When Li4Ni3Sn3Nb2O16 (space group Cm, #8) is calculated with r²SCAN+U, the magnetic moment is 0.00 Bohr magnetons per atom.
We ran r2SCAN meta-GGA on Zr6Ru7Al16 (space group Fm-3m) and found that its magnetic moment is 0.00 Bohr magnetons per atom.
When LiCa7Zr8(BO3)16 (space group P1, #1) is calculated with PBE0 (remark: the magnetic order is undecided), the magnetic moment is 0.01 Bohr magnetons per atom.
When spinel Lu2CdSe4 is calculated with r2SCAN meta-GGA, the magnetic moment is 0.00 Bohr magnetons per atom.
When Bi2OTe2 (space group P4/nmm, #129) is calculated with HSE06+D3, the magnetic moment is 0.00 Bohr magnetons per atom.
When the Sc-Ti-Ni compound Sc2TiNi3 (space group Immm, #71) is calculated with r2SCAN meta-GGA, the magnetic moment is 0.00 Bohr magnetons per atom.
When RbHf2(AsO4)3 (space group R-3c, #167) is calculated with r2SCAN meta-GGA, the magnetic moment is 0.00 Bohr magnetons per atom.
When the calcium vanadium nitride Ca3VN3 (space group Cmcm, #63) is calculated with r²SCANh, the magnetic moment is 0.00 Bohr magnetons per atom.
We ran r2SCAN meta-GGA on the cobalt niobium sulfide CoNb4S8 (space group P6_3/mmc, #194) and found that its magnetic moment is 0.00 Bohr magnetons per atom.
We ran r2SCAN meta-GGA on Ni5GeP (space group P4/mmm, #123) and found that its magnetic moment is 0.00 Bohr magnetons per atom.
We ran HSE06 hybrid DFT on MgBe15Ge16P32 (space group P-4) and found that its magnetic moment is 0.00 Bohr magnetons per atom.
When Cu3PSe4 (space group I-42m, #121) is calculated with r²SCAN+rVV10, the magnetic moment is 0.00 Bohr magnetons per atom.
When Ag2HgSnTe2S2 (space group C2, #5) is calculated with r²SCAN+rVV10, the magnetic moment is 0.00 Bohr magnetons per atom.
When BaVTeO6 (space group P-31c, #163) is calculated with r²SCANh, the magnetic moment is 0.00 Bohr magnetons per atom.
When monoclinic YO(OH) is calculated with r²SCAN+rVV10, the magnetic moment is 0.00 Bohr magnetons per atom.
When the zinc aluminum sulfide ZnAl4S7 (space group Pmn2_1, #31) is calculated with r²SCAN+rVV10, the magnetic moment is 0.00 Bohr magnetons per atom.
We ran r²SCAN+U on Ca3Ni4V(SO4)8 (space group C2/m, #12) (remark: the magnetic order is undecided) and found that its magnetic moment is 0.06 Bohr magnetons per atom.
We ran r2SCAN meta-GGA on the rhodium arsenide Rh2As (space group Pnma, #62) and found that its magnetic moment is 0.00 Bohr magnetons per atom.
We ran r2SCAN meta-GGA on the Fe-Cu-Sn compound FeCuSn (space group P4/nmm, #129) and found that its magnetic moment is 0.00 Bohr magnetons per atom.
We ran r2SCAN meta-GGA on the magnesium nickel oxide Mg2NiO3 (space group C2/m, #12) and found that its magnetic moment is 0.00 Bohr magnetons per atom.
We ran r²SCAN+rVV10 on KGe3AsP2 (space group Pmc21) and found that its magnetic moment is 0.00 Bohr magnetons per atom.
When the calcium copper silicide CaCu2Si2 (space group I4/mmm, #139) is calculated with r²SCAN+rVV10, the magnetic moment is 0.00 Bohr magnetons per atom.
We ran HSE06 hybrid DFT on the strontium indium phosphide Sr3In2P4 (space group Pnnm, #58) and found that its magnetic moment is 0.00 Bohr magnetons per atom.
We ran r²SCAN+rVV10 on the barium samarium sulfide BaSm2S4 (space group Pnma, #62) (remark: 4f moments left out) and found that its magnetic moment is 0.00 Bohr magnetons per atom.
When the lanthanum nickel oxide La2Ni2O5 (space group C2/c, #15) is calculated with r²SCAN+U, the magnetic moment is 0.00 Bohr magnetons per atom.
We ran r²SCAN+rVV10 on the Sr-Cu-In compound Sr2CuIn3 (space group P3m1, #156) and found that its magnetic moment is 0.00 Bohr magnetons per atom.
When the lithium strontium yttrium sulfide LiSrYS3 (space group Pnma, #62) is calculated with r2SCAN meta-GGA, the magnetic moment is 0.00 Bohr magnetons per atom.
We ran r2SCAN meta-GGA on the La-Ru-Ga compound La2Ru3Ga9 (space group Cmcm, #63) and found that its magnetic moment is 0.00 Bohr magnetons per atom.
We ran HSE06 hybrid DFT on Mg4ZnAl3Cr4S16 (space group P2/m, #10) (remark: the magnetic order is undecided) and found that its magnetic moment is 0.00 Bohr magnetons per atom.
When orthorhombic SrSnO3 (space group Pnma) is calculated with r²SCAN+rVV10, the magnetic moment is 0.00 Bohr magnetons per atom.
We ran r²SCAN+rVV10 on Ti3Ge (space group I-4) (remark: the magnetic order is undecided) and found that its magnetic moment is 0.00 Bohr magnetons per atom.
We ran r²SCAN+U+rVV10 on NiGe(BO3)2 (space group R-3) (remark: the magnetic order is undecided) and found that its magnetic moment is 0.20 Bohr magnetons per atom.